DFT results

Within r²SCAN, Co4Mg3Ge3 (No. 123) is found to have a theoretical density of 5.60 g/cc, a ΔE vs. competing phases of 198 meV/atom, a cohesive energy of the solid of 3.56 eV per atom and a total density of states (TDOS) at EF of 0.33 per eV per atom.

Mn2CrO6 (P42/mnm) was studied in r2SCAN+U, where its theoretical density equals 5.12 g/cc and its ΔE vs. competing phases equals 14 meV/atom.

Within r2SCAN+rVV10, MnCo3Se4 (No. 115) is found to have a theoretical density of 5.25 g/cc, a ΔE vs. competing phases of 41 meV/atom and a cohesive energy of the solid of 4.07 eV per atom.

Within r²SCAN, Al6Mn4CaSi2 (No. 71) is found to have a theoretical density of 4.06 g/cc, a ΔE vs. competing phases of 53 meV/atom, a cohesive energy of the solid of 3.82 eV per atom and a total density of states (TDOS) at EF of 0.38 per eV per atom.

Ga3S7 (No. 9) was studied in r2SCAN+rVV10, where its theoretical density equals 3.09 g/cc, its ΔE vs. competing phases equals 74 meV/atom and its cohesive energy of the solid equals 3.60 eV per atom.

Mo5Y (No. 191) was studied in r²SCAN, where its theoretical density equals 8.37 g/cc, its ΔE vs. competing phases equals 260 meV/atom, its cohesive energy of the solid equals 5.12 eV per atom and its total density of states (TDOS) at EF equals 0.64 per eV per atom.

Within r2SCAN+U, N3H12Cu4F11 (No. 5) is found to have a theoretical density of 3.06 g/cc and a ΔE vs. competing phases of 28 meV/atom.

VSr2O4F (No. 2) was studied in r²SCAN, where its theoretical density equals 4.18 g/cc, its ΔE vs. competing phases equals 40 meV/atom and its cohesive energy of the solid equals 5.88 eV per atom.